DFT results

## Hf adatom on a free-standing 1H-WS$_{2}$ monolayer with two neighbouring V_S2 column vacancies, top and bottom S missing in each, initial adsorption site, periodic layer of 77 atoms per supercell
HSE06+rVV10 on r²SCAN+rVV10 geometries results
highest filled level relative to the vacuum (on the atom's side): -5.54 eV
lowest empty level relative to the vacuum (on the atom's side): -4.15 eV

## Al on free-standing pristine 1L 1H-WSe$_{2}$ under +4% biaxial strain (tensile), initial adsorption site, periodic layer of 81 atoms per supercell
HSE06+rVV10 on r²SCAN+rVV10 geometries results
remark: the spin state depends on the k-mesh
highest filled level relative to the vacuum (on the atom's side): -4.32 eV
lowest empty level relative to the vacuum (on the atom's side): -4.04 eV

## free-standing monolayer h-BN with a single B vacancy whose 3 rim atoms are replaced by O, in a periodic sheet of 71 atoms
HSE06+rVV10 on r²SCAN+rVV10 geometries results
highest filled level relative to the vacuum: -6.69 eV
lowest empty level relative to the vacuum: -1.02 eV

## single Ir atom on a pristine 2D InSe sheet, one monolayer thick and freestanding, initial adsorption site, periodic layer of 64 atoms per supercell
r²SCAN+rVV10 results
highest filled level relative to the vacuum (on the atom's side): -5.49 eV
lowest empty level relative to the vacuum (on the atom's side): -4.56 eV

## one W atom on unsupported monolayer h-BN with a di-vacancy defect, initial adsorption site, periodic layer of 70 atoms per supercell
HSE06+rVV10 on r²SCAN+rVV10 geometries results
highest filled level relative to the vacuum (on the atom's side): -4.75 eV
lowest empty level relative to the vacuum (on the atom's side): -2.78 eV

## one Ag atom on free-standing monolayer 1H-MoS2 with a vacancy of one Mo and all its six S neighbours, where it lands, in a periodic sheet of 74 atoms
r²SCAN+rVV10 results
highest filled level relative to the vacuum (on the atom's side): -5.84 eV
lowest empty level relative to the vacuum (on the atom's side): -5.51 eV

## single Cu adatom on a free-standing h-BN monolayer containing a single N vacancy, adatom arriving from the upper side, at its relaxed position, 71-atom periodic layer
r²SCAN+rVV10 results
highest filled level relative to the vacuum (on the atom's side): -4.42 eV
lowest empty level relative to the vacuum (on the atom's side): -2.38 eV

## one Ga atom on free-standing monolayer GaS with one S vacancy in the upper face, where it lands from above, in a periodic sheet of 63 atoms
HSE06+rVV10 on r²SCAN+rVV10 geometries results
highest filled level relative to the vacuum (on the atom's side): -5.40 eV
lowest empty level relative to the vacuum (on the atom's side): -4.33 eV